Calculated properties

We ran r²SCAN on Pt2ThK in Pmmn, orthorhombic and found that its formation energy is -0.8 eV per atom.